DFT results

crystal & case & functional & remark & stable charge across the gap of amorphous In2O3 [e] \\
\hline
carbon substituting for oxygen together with added fluorine near the amorphous HfO$_{2}$/amorphous In$_{2}$O$_{3}$ interface & at a depth of 6.4 Å in amorphous In$_{2}$O$_{3}$ from interface 1 & r²SCAN & one site in one model; shallow levels aren't counted; includes a wider rearrangement of the stack & 3 \\